DFT results

vdW-DF-cx predicts that LaI2 [I4/mmm] has a resistivity times mean free path, ρλ (in the basal plane) of 25.95 10⁻¹⁶ Ω m² and a resistivity times mean free path, ρλ (along c) of 260.6 10⁻¹⁶ Ω m².